Calculated properties

We ran GW (G0W0@PBE) on SnSiO4 (space group Cmmm) (biaxially strained by -1.2% in the (010) plane) and found that its theoretical band gap is 4.6 eV. We ran DFT-PBEsol on VWN (space group P4/nmm) and found that its mean atomic volume is 11 Å³ per atom. When AlPt (space group R-3m) is calculated with DFT (LDA), the DOS within ~0.2 eV of E_F is 0.265 states/eV per atom, the ⟨v_F⟩ is 9.808 10⁵ m/s and the ΔE relative to P213 is 262.1 meV atom⁻¹. When AuInO (space group Cmme) is calculated with DFT-PBEsol, the DOS within ~0.4 eV of E_F is 0.151 states/eV per atom.